Task: estimate the HSE06 result for MgZn$_2$SSe$_2$ (I$\bar{4}$m2, no. 119).
Answer: length of lattice vector a 4.014 Å and lattice parameter c 17.16 Å

Q: What does r2SCAN give for a neutral vacant Au site (8-fold site) in Y$_4$Au$_3$Zn (P4/mmm, no. 123) (simulation box of 32 atoms) (remark: doubtful)?
A: The DOS near E$_F$ (about ±0.4 eV) is 0.591 states/eV per atom.

Task: estimate the PBEsol result for Cu$_4$La$_3$SbO$_4$S$_2$Se$_2$ (I4mm, no. 107).
Answer: E$_f$ -1.77 eV per atom

Task: estimate the r2SCAN result for the (100) surface plane of ordered Ba$_{0.5}$Sr$_{0.5}$Au$_2$ (Immm, no. 71) (film thickness 4.7 Å).
Answer: E$_{surf}$ 0.70 J m-2

Q: What does r2SCAN+SOC give for N incorporated on the C sublattice (site 1 of 3) in Nb$_2$V$_2$C$_3$ (R3m, no. 160) (1 of 12 replaced)?
A: The energy of substitution is -1.17 eV.

Task: estimate the r2SCAN result for neutral B at an interstitial site in Y$_2$SiSe (P4/mmm, no. 123) (simulation box of 32 atoms).
Answer: DOS near E$_F$ (about ±0.4 eV) 0.248 states/eV per atom

Task: estimate the PBEsol result for a neutral vacant Hf site in HfAu$_2$ (I4/mmm, no. 139) (27-atom host supercell, Hf-rich regime).
Answer: ΔE$_f$ 1.79 eV

Task: estimate the PET-OMAD-S (machine-learned potential) result for the (110) surface plane of YSc$_4$ (I4/m, no. 87) (film thickness 10.4 Å).
Answer: E$_{surf}$ 1.34 J m-2

Task: estimate the HSE06 result for the (110) surface of Ta5W3 (P4/mmm) (9.1 Å film).
Answer: work function 4.92 eV

Q: What does r2SCAN+SOC give for the (10-10) surface of TaAs (P63/mmc) (17.3 Å film) (remark: doubtful: it includes the strain energy of another functional's geometry)?
A: The E$_{surf}$ is 1.59 J m-2.

Q: What does HSE12s give for the (110) surface plane of IrCo$_2$Ga (F$\bar{4}$3m, no. 216) (film thickness 8.2 Å)?
A: The DOS near E$_F$ (about ±0.2 eV) is 0.278 states/eV per atom, the near-E$_F$ spin polarization is 3.97 % and the largest local spin magnetic moment μ$_{spin}$ is 2.589 μB.

Q: What does HSE06 give for RbTlI$_2$ (R$\bar{3}$m, no. 166)?
A: The E$_f$ is -1.26 eV per atom.